Task: estimate the r²SCAN result for AlGa4P3NSb (space group Cm, #8) (remark: doubtful: the cell and its end members may not have kept one structure).
Answer: ΔH_mix relative to Ga4AlP4Sb (Imm2) and Ga4AlN4Sb (Imm2) 50.01 meV per atom

Task: estimate the r²SCAN+SOC result for Ga4AlP2N2Sb (space group Imm2) (remark: doubtful: it includes the strain energy of another functional's geometry).
Answer: ΔH_mix relative to Ga4AlP4Sb (Imm2) and Ga4AlN4Sb (Imm2) 71.86 meV per atom